Computed values

the gas-phase abstraction MoH2Cp2 + NH2 → MoHCp2 + NH3 was studied in PBE0-D3(BJ)//ωB97X-D3(BJ) (remark: the same calculation in ωB97M-V missed its lab check on transition metals' reaction enthalpies), where its ΔH of reaction at 298 K equals -163.5 kJ mol⁻¹.
An interstitial W atom in cassiterite (SnO$_{2}$) was studied in HSE06 (remark: a lower state may be missing; a charge may not be stable; the guest may have taken a host atom's site; this method missed its lab check on levels), where its 0–0 transition energy for electron capture starting from charge state +5 equals 1.74 eV, its lattice reorganization energy λ (e⁻ capture, initial q = +5) equals 0.94 eV, its emission peak energy for radiative electron capture in charge state +5 equals 0.80 eV and its free-to-bound emission linewidth at 300 K (electron capture in charge state +5) equals 0.53 eV.
A freestanding 0.75 nm thick membrane with (110) surface orientation, made of CoSi$_{2}$ (Fm-3m) (4 atomic layers, with 5 F atoms/nm² adsorbed in an ordered layer on the top face) was studied in RPBE on rescaled r2SCAN geometries (remark: this method missed its lab check on elements' work functions), where its WF (avg. of top and bottom faces) equals 5.15 eV.
the dissociation of W(CO)$_{2}$(NH$_{3}$)⁺ into W(CO)$_{2}$ and NH$_{3}$⁺ in the gas phase was studied in ωB97M-V//ωB97X-D3(BJ) (remark: not checked against measurements), where its ΔE of dissociation at 0 K equals 5.38 eV.
Within r2SCAN+rVV10//rev-vdW-DF2, Ti$_{8}$C$_{5}$ (R-3m) (remark: not checked against measurements) is found to have an enthalpy of formation at 298 K (harmonic approximation) of -0.895 eV atom⁻¹.
Within ωB97M-V//ωB97X-D3(BJ), gaseous GaMe2(OSiH3) (name: dimethyl(siloxo)gallium) is found to have a C 2p contribution to the orbital from which the electron is removed in vertical ionisation of 54 %, an O 2p contribution to the orbital from which the electron is removed in vertical ionisation of 24 %, a H 1s contribution to the orbital from which the electron is removed in vertical ionisation of 10 %, a Ga 4p contribution to the orbital from which the electron is removed in vertical ionisation of 5 % and an RMS radius of the vertically ionized orbital of 2.2 Å.
Within r2SCAN+rVV10, a free-standing (001) film of 6 cation layers cut from polar orthorhombic (Pca21) HfO2 (polar axis c, with 2 H2O taken up on each face per 26 Å² cell, faces named by its polarization as cut) (remark: not checked against measurements; the film left that phase as it relaxed, and what it became depends on the search) is found to have an average bond length d$_{avg}$ in cation layer 1 counted from the face on the positive side of the polarization of 2.116 Å, an average bond length d$_{avg}$ in cation layer 2 counted from the face on the positive side of the polarization of 2.110 Å, an average bond length d$_{avg}$ in cation layer 3 counted from the face on the positive side of the polarization of 2.110 Å, an average bond length d$_{avg}$ in cation layer 4 counted from the face on the positive side of the polarization of 2.110 Å, an average bond length d$_{avg}$ in cation layer 5 counted from the face on the positive side of the polarization of 2.110 Å and an average bond length d$_{avg}$ in cation layer 6 counted from the face on the positive side of the polarization of 2.116 Å.
An O atom (bonded to 3 Zn; to 4 Zn without the defect; 3.53 Å from the defect) at interstitial H (charge +1; as a hydroxyl; nearest metals Zn at 2.5 Å, Zn at 2.5 Å, Zn at 2.5 Å, Zn at 2.9 Å and Ga at 2.9 Å) in amorphous gallium zinc oxide with an atomic Ga:Zn ratio of 1:2 was studied in HSE06 on r2SCAN geometries (remark: such values missed their lab check; a learned potential made the glass), where its ¹⁷O quadrupolar coupling constant C_Q equals 5.29 MHz.
gaseous [LiBr]2 (name: lithium bromide dimer) was studied in ωB97M-V//ωB97X-D3(BJ), where its Br 4p contribution to the orbital from which the electron is removed in vertical ionisation equals 100 % and its RMS radius of the vertically ionized orbital equals 2.3 Å.
Within r²SCAN, AgCd (Pm-3m) (remark: not checked against measurements; the lattice has imaginary phonons at 295 K in one or more functionals) is found to have a contribution of open sheets to the total Fermi surface area of 86 % and a fraction of the total Fermi surface area in closed hole pockets of 14 %.
Within LAK on r2SCAN geometries, an O atom (bonded to 3 Ga; 2.73 Å from the defect) at an O vacancy (charge 0; the missing O was bonded to 3 Ga; nearest metals Ga at 1.6 Å, Ga at 1.6 Å, Ga at 2.3 Å, Ga at 3.3 Å and Ga at 3.7 Å) in amorphous gallium zinc oxide with an atomic Ga:Zn ratio of 5:1 (remark: such values missed their lab check; a learned potential made the glass) is found to have a ¹⁷O quadrupolar coupling constant C_Q of 5.41 MHz.
Within harmonic transition-state theory on r2SCAN+rVV10//rev-vdW-DF2, the reaction Ru(acac)2(CO)2* + H* → Ru(acac)(CO)2* + Hacac* on Ru(0001) (Hacac: acetylacetone (enol), acac: acetylacetonate) (remark: the same calculation in rev-vdW-DF2 missed its lab check on barriers; a lower path, on which other bonds change too, may exist; only an estimate, as no saddle converged) is found to have a log10 of the forward rate constant in s⁻¹ at 200 °C, per site at unit coverages of 0.1, a log10 of the forward rate constant in s⁻¹ at 300 °C, per site at unit coverages of 2.6, a log10 of the forward rate constant in s⁻¹ at 400 °C, per site at unit coverages of 4.4 and a base-10 logarithm of the per-site reverse rate constant in s⁻¹ at 300 °C and unit coverages of -4.3.